crystal  space group  case  functional  remark  result
hexagonal LiBaBi  P6₃/mmc, No. 194  -  SCAN0  -  computed band gap 1.8 eV
InGaB2As4  P1  -0.75% biaxial strain in the (001) plane  r²SCAN  -  lattice constant a 7.597 Å; lattice constant b 7.597 Å; lattice constant c 8.333 Å; density 5.527 g/cm³; mean distance to the nearest neighbour 2.238 Å; shortest distance from In to its first shell of neighbours 2.518 Å
hexagonal BaCaAsH  P6₃mc, No. 186  on the lattice of BaCaPH  r²SCAN  -  mean distance to the nearest neighbour 2.547 Å; mean distance from the As site to its 3 nearest neighbours 2.844 Å
rhombohedral HfTi₃CrC₅  R3m, No. 160  -  LDA  -  density of states within about 0.2 eV of the Fermi level 0.332 states/eV per atom
Mg2Pd5Ag3Au2  Cm  at 7.5 GPa  EAM (force field)  -  volume 16 Å³ per atom
monoclinic Co₄PdPt  Cm, No. 8  -  PBEsol+DMFT  -  largest lasting moment of a d shell in the paramagnet 1.343 μB; largest instantaneous moment of a d shell 1.799 μB; mass enhancement of the quasiparticles 3.153
orthorhombic LuAl₂GaN₄  Cmmm, No. 65  -  PBEsol  -  bulk modulus 225 GPa
cubic MgMnCuPt  F4̄3m, No. 216  -  r²SCAN  not the ground state  net magnetic moment 1.1 μB per atom